Simulation summary

[r2SCAN+rVV10] Sn at the coincidence interface between Cu(111) and bilayer graphene, most stable site, one solute atom per 0.66 nm², matched at 12:13 surface cells, rotated by 16.1°, graphene strained by -1.5% and -1.5% (remark: an idealized interface, with no sites tried inside the graphene): shortest Sn-Cu distance from the solute = 2.60 Å, shortest Sn-C distance from the solute = 3.11 Å, q_Bader of the Sn solute = 0.29 e, Hirshfeld spin moment of the Sn solute = 0.00 μ_B, Voronoi volume of the Sn solute = 16.3 Å3